DFT results

1. orthorhombic GeHf$_4$Si$_3$Ti$_2$ (Amm2, #38): HISS calculated electronic band gap 0.00 eV